According to MS2, W<sub>7</sub>Ta<sub>2</sub> [P-3m1] has a density of states N(E) averaged over approximately E<sub>F</sub> ± 0.2 eV of 0.339 states/eV per atom.